Computed values

| Crystal | Space group | measured | Method | Result |
|---|---|---|---|---|
| Li6Mn3O2F8 | Pm | - | r²SCAN+U | ρ 3.31 g/cm3; decomposition energy (negative if stable) 70 meV per atom |
| TiSi | P4/mmm | TiSi (orthorhombic, Pnma): density 4.24 g/cm³ | r2SCAN | ρ 4.41 g/cm3; decomposition energy (negative if stable) 276 meV per atom; energy of cohesion 5.20 eV per atom; density of states at the Fermi level 0.48 per eV per atom |